bare low-quartz SiO2(0001) closed by Si-O-Si bridges, gain peak (mostly the antisymmetric C-H stretch of CH3 bonded to N; the higher in wavenumber of 2 such) in the infrared difference spectrum (after less before, reacting groups only, field normal to the surface, 20 cm-1 line width) of the step SiMe3(NMe2) → SiMe3* + NMe2*, 1.4 nm² cell by r2SCAN+rVV10 (remark: not checked against measurements; the product may have lower forms) → infrared intensity gained (per cell, as that of one line of the same height) 1.2 km/mol